Formula & Space group & measured & Functional & Remark & Result \\
\hline
In$_2$TiAlSb$_2$P$_2$ & P1 & - & PET-OMat-S (machine-learned potential) & - & G$_{Hill}$ 16.66 GPa; Hill Young's modulus E$_H$ 45.10 GPa; Poisson's ratio (Hill) 0.354; longitudinal acoustic velocity (polycrystalline average) 4.055 km/s; polycrystalline transverse sound velocity 1.929 km/s; elastic-constant Debye temperature T$_D$ 212.0 K \\
ZnGaAsS & R3m & - & DFT-r2SCAN & - & ρ 4.726 g/cm^3; ⟨d$_{NN}$⟩ 2.376 angstrom; unit-cell parameter a 3.922 angstrom; c 19.16 angstrom; Zn-site bond length averaged over the 4 nearest neighbours 2.407 angstrom \\
Na4OBrI & I4mm & - & TASK & doubtful & orientationally averaged effective hole mass (harmonic average) 3.792 m₀ \\
MgZn$_5$Te$_6$ & P3m1 & - & DFT-PBEsol & - & compression modulus 47 GPa \\
rock-salt yttrium antimonide & - & bulk modulus 58 GPa & DFT-PBEsol & - & compression modulus 65 GPa \\
CaYS$_2$ & R$\bar{3}$m & - & DFT (LDA) & - & enthalpy of formation -2.32 eV per atom \\
In$_3$GaAlN$_5$ & R3m & - & DFT-HSE06 & - & calculated minimum direct band gap 1.300 eV \\
CuNb$_2$O$_6$ (copper niobate) & P$\bar{1}$ & - & optPBE-vdW & not the ground state; doubtful: the gap is so narrow that the bands may be inverted & effective mass of electrons 2.04 m₀ \\
Al5AsSb4 & R3m & - & mBJ & - & effective mass of electrons 0.18 m₀ \\
Be2Si2N3Sb & C2 & - & optPBE-vdW & doubtful & effective mass of electrons 0.73 m₀ \\
IrRhPt$_4$Al$_6$ & I4/mmm & - & BEEF-vdW & - & enthalpy of formation -0.94 eV per atom \\
Mo2RhCu & Pmmm & - & DFT-HSE06 & - & calculated VBM–CBM gap 0.00 eV \\